Computed values

compound  method  remark  Gibbs energy of reaction at 298 K and 1 bar [kJ/mol]  Gibbs energy of reaction at 500 K and 1 bar [kJ/mol]  Gibbs energy of reaction at 700 K and 1 bar [kJ/mol]
the gas-phase reaction GaH2Me → GaH + CH4  ωB97M-V//PBE0-D3(BJ)  not checked against measurements  11  -12  -33